crystal, system, theory, remark, result
low-density amorphous InGaZnO4 (5.53 g/cm³), "O atom (neighbours Ga at 1.85 Å (which has 4 O), Zn at 1.92 Å (4 O), In at 2.14 Å (5 O), Zn at 2.42 Å (3 O); 2.54 Å from the defect) at an O vacancy (charge 0; the missing O was bonded to 1 Ga and 2 Zn; nearest metals Zn at 1.7 Å, Ga at 1.9 Å, Zn at 2.5 Å, Zn at 3.3 Å and Ga at 3.8 Å), 1 eV smearing, energy calibration from the experimental ZnO peak position", LAK with a full core hole on r2SCAN geometries, not checked against measurements; a learned potential made the glass; it may ionize in a larger cell, oxygen K-edge photoabsorption cross section at peak 1 of 3 1.11 Mb; absolute height of the 2nd of 3 peaks in the oxygen K-edge absorption spectrum 0.62 Mb; O K-edge XANES peak cross-section (peak 3 of 3) 0.42 Mb
a-In-Ga-O (cation ratio In:Ga = 3:1), "O atom (neighbours Ga at 1.86 Å (which has 4 O), In at 2.13 Å (5 O), In at 2.21 Å (5 O); 2.43 Å from the defect) at an O vacancy (charge +2; the missing O was bonded to 3 In and 1 Ga; nearest metals In at 2.2 Å, Ga at 2.3 Å, In at 2.3 Å, In at 2.8 Å and Ga at 3.1 Å), 1 eV smearing, energy calibration from the experimental ZnO peak position", r2SCAN with a full core hole, not checked against measurements; a learned potential made the glass, oxygen K-edge photoabsorption cross section at peak 1 of 2 1.11 Mb; absolute height of the 2nd of 2 peaks in the oxygen K-edge absorption spectrum 0.77 Mb